DFT results

TASK on r2SCAN geometries gives O-doped 3C-SiC (F-43m) with 3.12% of the C sites substituted (1.5×10²¹ cm⁻³) (periodically repeated neutral impurity with 3m point symmetry, at the pure host's r2SCAN lattice constants, SOC not included) (remark: the same calculation in HSE06 missed its lab check; another form is close in energy, and other methods may prefer it) a calculated change in the band gap (undoped host with as many electrons in jellium) of -0.087 eV, an optical effective mass (undoped host with as many electrons in jellium) of 0.382 m_e and a unscreened plasma energy (undoped host with as many electrons in jellium) of 3.30 eV.
r²SCAN predicts that Rh impurity in NbN (P-6m2, #187) (chemical potentials bounded by the elemental phases or spontaneous vacancy formation, competing compounds not considered) (remark: this method missed its lab check) has an equilibrium activation energy of diffusion by Nb vacancies, from its most stable site (Nb-rich) of 5.55 eV and an equilibrium activation energy of diffusion by Nb vacancies, from its most stable site (N-rich) of 2.89 eV.
HSE06 on r2SCAN+rVV10 geometries predicts that polar orthorhombic ZrO2 (space group Pca2_1) with 6.25% of the cations replaced by Zn and 6.25% by W (cell relaxed to zero stress, single Zr28Zn2W2O64 SQS, all units switched together via the tetragonal structure) has a calculated band gap (at the transition state) of 4.22 eV.
RPBE gives a single Ag adatom at an A step (with a square microfacet) of Zn(0001) an energy at the step's foot relative to the terrace of -0.729 eV.
r2SCAN+rVV10 predicts that an isolated slab of 6 cation layers cleaved from bulk rutile TiO2 (P42/mnm) along the (110) plane (2×1 cell, bare faces, 1 beryllium in place of titanium and 1 oxygen vacancy per 38 Å² cell, dopants in the middle layers) (remark: not checked against measurements) has a solution energy (taking up wurtzite BeO and giving off rutile TiO2) of 2.088 eV per Be and a magnitude of the change on doping in the vacuum-level step of 0.10 eV.
HSE06 predicts that Cd on Ge's site in rutile GeO2 (P42/mnm) (charge 0, spin 1, about D2h symmetry, nucleus: O with 3 Ge at 1.87 to 1.91 Å, 4.44 Å from the atom with the most spin, mean of 8 alike) has a principal ¹⁷O hyperfine value (smallest in size) of 0.64 MHz, a principal ¹⁷O hyperfine value (middle in size) of 0.78 MHz, a principal ¹⁷O hyperfine value (largest in size) of -4.67 MHz and a core-polarization part of the isotropic ¹⁷O hyperfine coupling of 1.38 MHz.
r²SCAN gives an In atom (bonded to 6 O; 3.61 Å from the defect) at an O vacancy (charge +2; the missing O was bonded to 4 In; nearest metals In at 2.2 Å, In at 2.6 Å, In at 2.7 Å, In at 3.1 Å and In at 3.6 Å) in amorphous phase of In-Ga-Zn-O with 3:1:1 cation stoichiometry (remark: not checked against measurements; a learned potential made the glass; without the cell's charged background, about 0.2 eV higher per unit of positive charge; with the core hole its sign may differ) an initial-state In 1s binding-energy shift (relative to its element's mean in the defect-free film) of 0.23 eV and an initial-state In 1s binding-energy shift (relative to the same atom without the defect) of 0.18 eV.
PBEsol on HSE06 geometries gives Y on Hf's site next to interstitial H in HfO2 (Pca21) (charge +1, spin 1/2, about C1 symmetry, nucleus: Hf with 7 O at 2.05 to 2.22 Å, 2.15 Å from the atom with the most spin) (remark: the electron may be partly the host's own; the isotropic part lacks core polarization) an isotropic ¹⁷⁷Hf hyperfine coupling a of -15.7 MHz and an axial ¹⁷⁷Hf hyperfine coupling b (A∥ = a + 2b) of 0.41 MHz.
r²SCAN gives the H_i–Si_La center in hexagonal La2O3 (charge +2, C1 but nearly Cs symmetry, local vibrational mode: the highest of 7, mainly a stretch of O-H) (remark: may depend on the cell's size and k-points) an anharmonic fundamental wavenumber (along this mode alone) of 3374 cm-1, an anharmonic first-overtone wavenumber of 6550 cm-1, an anharmonic fundamental wavenumber (with D in place of H) of 2494 cm-1, an anharmonic H/D wavenumber ratio of 1.353 and an anharmonic change of the wavenumber (from the harmonic one) of -5.3 %.
r2SCAN ΔSCF on HSE06 geometries gives an O atom (bonded to 2 Si at 1.63 to 1.72 Å with an angle of 135°; 2.9 Å from the defect's centre; 0.5 Å into the Si from the interface) at a Si vacancy (charge -2; 2.1 Å into the Si from the interface) in a stack of SiO2-covered Si(001) strained by 1.5% in biaxial compression (remark: atoms' shifts narrowly missed their lab check; one small model of the interface; includes this model's interface dipole) a core-level O 1s binding-energy shift (relative to the mean line inside the amorphous SiO2 without the defect) of -2.89 eV.
r2SCAN+rVV10 predicts that the ligand transfer F* + Hhfac → hfac* + HF, which hands hfac to a top Ga atom (originally bonded to 5 F) on GaF3(01-12) at its fivefold site (2.01 nm² cell) has a zero-point correction to the activation barrier (from the adsorbed state) of -0.06 eV, a zero-point correction to the transition-state energy (relative to the separated reactants) of -0.05 eV, a zero-point correction to the adsorption energy before reaction of 0.01 eV and a zero-point correction to the reaction energy (from the separated reactants to the separated products) of -0.10 eV.
rev-vdW-DF2 gives Si3H8* → SiH3SiHSiH3* + H* on CoSi(100) (Co/Si-terminated) with 1.3 nm⁻² of preadsorbed N,N'-diisopropylacetamidinate (1.56 nm² cell, iPr-amd: N,N'-diisopropylacetamidinate) (remark: this method missed its lab check on clean surfaces' barriers; an adsorbate has partly split; an adsorbed state may be short-lived; it may split as it lands) an activation barrier from the adsorbed reactant of 0.24 eV.